Simulation summary

1. FePdSi4 (11-20) (R-3m), film 3.8 angstroms in thickness: DFT (PBEsol) work function Φ 4.77 eV
2. InSbTe3, Pb substituting for Sb in a sheet, 14.3% Pb: PBE+D3(BJ) (remark: doubtful) work function Φ 4.93 eV